With r2SCAN, we obtain for the (001) surface of β-ZrSi (Cmcm) a work function of 3.54 eV.